With DFT (LDA), we obtain for face-centered cubic La(0 0 1) (film thickness 15.4 Å) (remark: doubtful: it includes the strain energy of another functional's geometry) a surface energy of 0.85 J/m². Calculations on the (100) surface of BiF3 [Pnma] (9.8 Å film) with WC (remark: doubtful: it includes the strain energy of another functional's geometry) yield a surface energy of 0.81 J/m². With DFT-r2SCAN, we obtain for BaTeS2(1 0 0) [No. 113] (film thickness 7.2 Å) a surface energy of 0.29 J/m². With rev-vdW-DF2, we obtain for Al2PAs(11-20) [No. 160] (film thickness 7.9 Å) (remark: doubtful: it includes the strain energy of another functional's geometry) a surface energy of 0.97 J/m².